Computed values

Q: What does r2SCAN molecular dynamics give for the recoil ejection of SiCl from the surface of H-terminated Si0.5Ge0.5(100)-(2×1) (one H per dimer atom) after addition of 0.8 HCl per nm² (kick along the outward normal to the group SiCl as a whole, which has 1 Si-Si and 2 Si-Ge bonds to the surface and whose Si lies 1.93 Å below the highest atom, 1.22 nm² cell at 0 K, one trajectory after a recoil of 8.763 eV)?
A: The largest force drawing SiCl back toward the surface is 4.32 eV/Å, the Δz of SiCl at F_max is 1.08 Å, the angle between the SiCl velocity and the surface normal at the moment of escape is 34 degrees, the in-plane translational energy of SiCl on leaving the surface is 0.30 eV, the rovibrational kinetic energy of SiCl as it clears the surface is 0.45 eV and the slab KE as the SiCl fragment clears the surface is 0.73 eV.